bare CoSi2(111) slab whose topmost trilayer is Si–Co–Si, Co atom (bonded to 3 C and N, and to Si of the surface) of intact adsorbed Co(CO)3(NO), adsorbed at a surface density of 0.91 × 10¹⁴ per cm² | RPBE ΔSCF on r2SCAN+rVV10 geometries (remark: its lab check passed, but had no case like this; its calibration, in a metal, may not carry over; at best metastable, as a reacted form is lower; less sure for a transition metal in a compound) | EB(Co 2p3/2) (EF = 0, calibrated to one experimental line) 779.85 eV
bare Co(0001) slab, surface Co atom (bonded to H and 9 Co, and to S of the adsorbate; 0.2 Å above the adsorbate-free surface's top heavy atom; one of 2 alike) beside reacted H2S (split into S (on Co) and 2 × H (on Co)), adsorbed at a surface density of 1.19 × 10¹⁴ per cm² | RPBE ΔSCF on r2SCAN+rVV10 geometries (remark: its calibration, in a metal, may not carry over; other products may be lower; about the mean of a spin-split line) | EB(Co 2p3/2) (EF = 0, calibrated to one experimental line) 778.20 eV